First-principles data

Crystal & Space group & Case & Method & Calculated minimum direct band gap [eV] & expt. \\
\hline
alpha-SnO & P4/nmm & atomically thin sheet, 1 layer & PBE+D3(BJ) & 3.151 & bulk SnO (P4/nmm): smallest direct gap 2.27 eV \\